reaction IrH(PF3)4(g) + 5 AlH3(N(CH3)3)(g) → IrAl(s) + 4 AlF3(g) + 5 N(CH3)3(g) + 2 H2(g) + 4 PH3(g)
functional: rev-vdW-DF2
remark: this method missed its lab check, putting depositions too far uphill
ΔE_rxn (electronic): -9.04 eV
ΔG_rxn (200 °C, each gas at 1 bar): -15.74 eV
ΔG_rxn (300 °C, each gas at 1 bar): -17.05 eV
ΔG_rxn (400 °C, each gas at 1 bar): -18.36 eV

Rh [Fm-3m], Co on Rh's site at the intrinsic stacking fault on (111)
functional: PBEsol on r²SCAN geometries
remark: not checked against measurements
segregation energy at the site closest to the fault plane (negative = bound): -0.097 eV

A-type La2O3, complex formed by Zn at the La position and a vacant La site, in the lowest form on its migration path
functional: PBEsol
remark: the pair may not be bound; a rival form or path lies close; not checked against measurements
algebraically smallest eigenvalue of P_ij, the elastic dipole tensor, in the -4 charge state with E_F at the valence-band edge (positive if the crystal expands): -2.0 eV
P_2 (principal elastic dipole components ordered P_1 ≤ P_2 ≤ P_3, positive = expansive), q = -4, E_F = E_VBM: 1.9 eV
largest principal elastic dipole component, q = -4, Fermi level referenced to and set at the VBM (positive sign for lattice dilation): 4.6 eV

Ag_4/hydroxylated α-Al2O3(0001) with 15.3 μ-OH per nm², lowest flat-lying form
functional: r²SCAN+rVV10
remark: the flat form isn't level
shortest Ag-Ag distance in the cluster: 2.66 Å
nearest-neighbour distance to surface H: 2.35 Å
Bader charge transfer from the cluster to the support (positive when the cluster loses electrons): 0.07 e
sum of the Hirshfeld spin moments of the cluster atoms: 0.0 Bohr magnetons
cluster–support adhesion energy, E_adh (gas-phase cluster fixed in the adsorbed geometry as reference, positive for binding): 1.76 eV

surface reaction CH3C(CH2)CH3_ads → CH3C(CH)CH3_ads + H_ads on single-crystal Mo(110)
functional: optB88-vdW//rev-vdW-DF2
remark: the same calculation in rev-vdW-DF2 missed its lab check
E_a from the adsorbed reactant: 0.54 eV
E_TS − E(gas-phase reactant): -0.97 eV

AlCl(OH)⁻(g) → AlCl(g) + OH⁻(g)
functional: ωB97M-V//ωB97X-D3(BJ)
remark: not checked against measurements
dissociation energy at 0 K: 3.55 eV

amorphous In-Zn-O with In:Zn = 1:1, In atom (bonded to 4 O; to 5 O without the defect; 2.29 Å from the defect) at an O vacancy (charge 0; the missing O was bonded to 4 In; nearest metals In at 1.7 Å, In at 2.2 Å, In at 2.3 Å, In at 2.6 Å and Zn at 3.1 Å)
functional: LAK on r²SCAN geometries
remark: such values missed their lab check, which had only other elements; a learned potential made the glass; includes a lasting rearrangement of the glass
¹¹⁵In nuclear quadrupole coupling constant (C_Q): 153 MHz

aqueous oxidation of the Si-H bond of Si(OSiH3)3-H (a cluster model of silicon's native oxide) by peracetic acid with HF, 3 further explicit waters, etchant at 1 mol/L, its parts already together, multistep oxidation
functional: PBE0-D3(BJ)/SMD//B3LYP-D4
remark: this method missed its lab check
overall free-energy barrier ΔG‡ (25 °C, largest climb from the reactants or any earlier minimum): 96.1 kJ mol⁻¹
log10 of the pseudo-first-order Eyring rate constant per bond in s⁻¹ at 25 °C and 1 mol/L preassociated etchant: -4.0

the gas-phase reaction Ti2I8 → 2 TiI4
functional: ωB97M-V//PBE0-D3(BJ)
remark: not checked against measurements
reaction enthalpy for dissociation at 298 K: 19.7 kJ mol⁻¹

a shorted capacitor of tetragonal (P4mm) BaTiO3 (001) between Fe(001) electrodes, 17 cation planes thick, ending in BaO, bcc Fe strained to fit the film, abrupt single-domain model, planes counted from the interface that the polarization points away from
functional: r²SCAN+rVV10
remark: not checked against measurements
avg. cation Bader charge, cation plane no. 7: 1.56 e
avg. cation Bader charge, cation plane no. 8: 2.28 e
avg. cation Bader charge, cation plane no. 9: 1.56 e
avg. cation Bader charge, cation plane no. 10: 2.28 e
avg. cation Bader charge, cation plane no. 11: 1.56 e
avg. cation Bader charge, cation plane no. 12: 2.28 e

B2 RuAl [Pm-3m], Li on Al's site
functional: r2SCAN
remark: not checked against measurements
isotropic elastic dipole (positive for lattice expansion): -2.0 eV

gas-phase reaction SiCl3(OiPr) → SiHCl3 + Me2CO
functional: PBE0-D3(BJ)
remark: not checked against measurements
heat of reaction at 298 K (ΔH, negative if exothermic): 163.6 kJ mol⁻¹
reaction entropy ΔS_r (298 K, 1 bar): 178 J/(mol K)

atomic N adsorbed on fluorinated monoclinic HfO2(-111), with 18.3 F per nm², coverage 0.76 per nm²
functional: ωB97M-V//r²SCAN+rVV10
remark: not checked against measurements; the surface is metastable, as it has a lower form; a bond of the surface opens
E_ads (negative for stable adsorption): -0.44 eV
adsorption energy relative to ½ N2: 4.57 eV

Ga-doped wurtzite Al0.67Sc0.33N with Ga on 16.7% of cation sites, (0001) film at -2% biaxial strain, one quasi-random Al24Sc16Ga8N48 cell
functional: PBEsol
remark: the same calculation in r2SCAN+rVV10 missed its lab check
kt2 (electromechanical coupling): 9.1 %

H-terminated Si(001)-(2×1), neutral Te atom on Si's site, 2.36 nm² cell
functional: RPBE//r²SCAN+rVV10
remark: r2SCAN+rVV10 missed its lab check; includes a rearrangement of the surface
segregation energy from the ninth to the third atomic layer (under a dimer row), negative if favourable: -0.27 eV

RhCl(PF3)2* → Rh(PF3)2* + Cl* step on the Si-terminated RhSi(011) slab (MnP prototype, axes b < a < c)
functional: harmonic transition-state theory on r²SCAN+rVV10//rev-vdW-DF2
remark: the same calculation in rev-vdW-DF2 missed its lab check on barriers; the barrier may be too low, as DFT didn't follow the whole path; it probably has a faster way to split
log10 of the rate constant of the forward reaction in s⁻¹ at 200 °C: 5.5
log10 of the rate constant of the forward reaction in s⁻¹ at 300 °C: 6.7
log10 of the rate constant of the forward reaction in s⁻¹ at 400 °C: 7.6
log₁₀(k_−1/s⁻¹), reverse step, per site with θ = 1 for each reacting adsorbate, T = 300 °C: 1.7
log₁₀ of the surface reaction probability per collision from the gas phase at 300 °C: 0.0

the reaction Ta(CH2)* → Ta* + CH2* on Si-terminated TaSi2(10-12)
functional: rev-vdW-DF2
remark: the barrier may be too low, as DFT didn't follow the whole path
breaking Ta-C bond distance at the TS: 2.68 Å
magnitude of the TS imaginary frequency with the slab atoms held fixed: 93 cm-1
net charge on the adsorbate at the saddle point (Bader partitioning): -0.45 e
change in forward activation energy on including zero-point energy: -0.04 eV

single BN sheet on a polar monolayer Ga2Se3 substrate of the α-In2Se3 structure type, √7×√7 on √3×√3 cells, rotated by 11°, the polar layer strained to fit, as the polar layer's dipole switches from away from BN to toward it
functional: r²SCAN+rVV10
remark: not checked against measurements
energy difference per unit area (final minus initial): 0.47 meV/Å^2
change in the electric potential rise from the lower to the upper vacuum region: 2.458 V
change in the average electrostatic potential at the BN atoms relative to that at the polar-layer atoms: 1.204 V

[Ru(HPO4)(H2O)5]⁺ dissolved in water, octahedral, doublet, ligand bound by 1 phosphoryl O, protonated at phosphoryl O; ligand, in any protonation state: phosphate
functional: B3LYP-D4/C-PCM with no outer waters
highest vibrational wavenumber in the harmonic approximation: 3791 cm-1

adsorbate-free Ru (0001) facet, F atom (bonded to C) of intact adsorbed CF2, coverage 0.99 per nm²
functional: PBEsol ΔSCF on r²SCAN+rVV10 geometries
remark: not checked against measurements
F 1s core-level shift (CLS) from F bound to C in gas-phase CF2 after conversion to the vacuum scale by adding the adsorbate-free surface's work function: -4.77 eV

SiCl4 adsorbed on amorphous SiO2 (OSiMe3: 2.1 nm⁻², OH: 2.1 nm⁻²), coverage 0.69 per nm², intact
functional: RPA+rSE@PBEsol//r²SCAN+rVV10
remark: not checked against measurements; one small patch, and a learned potential made the glass
E_ads (negative for stable adsorption): -0.44 eV

reaction of RhCl3 with CH3OH to form Rh(CH3O)Cl2 and HCl in the gas phase
functional: PBE0-D3(BJ)//ωB97X-D3(BJ)
remark: the same calculation in ωB97M-V missed its lab check on transition metals' reaction enthalpies; a ground state's spin is unsure
heat of reaction ΔH at 298 K: 14.0 kJ mol⁻¹

low-density amorphous structure of InGaZnO4 at 5.53 grams per cubic centimetre, O atom (bonded to 3 In and 1 Zn; 3.16 Å from the defect) at interstitial H (charge -1; as a hydroxyl; nearest metals Zn at 2.3 Å, In at 2.5 Å, In at 2.6 Å, In at 3.0 Å and Ga at 3.5 Å)
functional: r2SCAN
remark: not checked against measurements; a learned potential made the glass; metals trap two of the electrons, and in HSE06 such forms are almost never as stable as charge +1; includes a lasting rearrangement of the glass; without the cell's charged background, about 0.2 eV higher per unit of positive charge; with the core hole its sign may differ
initial-state O 1s binding energy relative to the average for oxygen in the defect-free film: 0.07 eV
initial-state contribution to the O 1s binding energy shift, referenced to the same atom with no defect present: -0.33 eV

PtF3⁻ + F dissociation channel of isolated PtF4⁻
functional: ωB97M-V//ωB97X-D3(BJ)
remark: not checked against measurements
dissociation energy at 0 K: 4.34 eV

chlorine substituting for oxygen in amorphous gallium zinc oxide with Ga:Zn = 1:5, at an O site originally bonded to Zn at 1.90 Å, Zn at 1.95 Å, Zn at 1.99 Å, Zn at 2.06 Å, Fermi level at the conduction band minimum, against ½Cl2 and ½O2
functional: HSE06
remark: a learned potential made the glass; not checked against measurements; one site in one model; includes a lasting rearrangement of the glass
formation energy in charge state -1: 2.82 eV

GaN [#186], ordered alloy with aluminum at a site fraction x = 1/8 on the gallium sublattice, wurtzite structure, neutral Ga7AlN8 cell of symmetry P3m1, in shear on (10-10) along [-12-10], other stresses relaxed
functional: r2SCAN
length of the most stretched Ga–N bond at 17.5% shear strain: 2.000 Å
length of the most stretched Ga–N bond at 21% shear strain: 2.011 Å
length of the most stretched Ga–N bond at 24.5% shear strain: 2.021 Å
length of the most stretched Ga–N bond at 28% shear strain: 2.029 Å
length of the most stretched Ga–N bond at 31.5% shear strain: 2.037 Å

Si-terminated bare CoSi2(111) surface (outermost trilayer Si-Co-Si), surface Co atom (bonded to 7 Si, and to Si of the adsorbate; 0.6 Å below the adsorbate-free surface's top heavy atom) beside intact adsorbed SiH2, coverage 0.91 per nm²
functional: PBEsol ΔSCF on r²SCAN+rVV10 geometries
remark: its lab check passed, but had no case like this
E_B(Co 2p3/2) − E_B(substrate Co 2p3/2): -0.11 eV

Al(CH3)3F/Al3Ti(110) (Al-terminated)
functional: RPBE//rev-vdW-DF2
remark: the same calculation in rev-vdW-DF2 missed its lab check
formation energy referenced to solid Al and gas-phase CH4, HF and H2: 0.44 eV

CH2OH on the Mo/Si-terminated (110) surface of tetragonal MoSi2
functional: rev-vdW-DF2
shortest C–Si bond length between adsorbate and surface: 1.97 Å
shortest O–Mo bond length between adsorbate and surface: 2.32 Å
C-H bond length of the adsorbed species: 1.10 Å
C-O bond length of the adsorbed species: 1.48 Å
O-H bond length of the adsorbed species: 0.98 Å

gas-phase reaction GeMe3(OEt) → GeMe3(OH) + C2H4
functional: CCSD(T)//PBE0-D3(BJ)
remark: not checked against measurements
Δ‡H at 298 K (one step): 266.1 kJ mol⁻¹

adsorbate-free Cu2O(111), ordered monolayer of the alcohol C10H5F17O (R-OH → RO* + H*, R = 1H,1H,2H,2H-perfluorodecyl, H* on a surface anion)
functional: optB88-vdW on rev-vdW-DF2 geometries
remark: not checked against measurements; a non-stoichiometric surface may be more stable; a small difference, which magnifies errors; at one density or more, protons moved, so the layer isn't quite the equation's product; at one density or more, includes a rearrangement of the surface; at one density or more, the reference surface relaxed to a lower form
differential reaction energy per molecule from 1.61 to 2.15 molecules/nm² (negative = favorable): -2.1 eV

reduction half-reaction [Ir(OH)3(H2O)3]⁺ + e⁻ → [Ir(OH)3(H2O)3] in water
functional: PBE0-D3(BJ)/SMD//B3LYP-D4 with 12 explicit outer waters
remark: the method's mean absolute error on like measurements is 0.19 V
standard half-cell reduction potential versus SHE: 0.68 V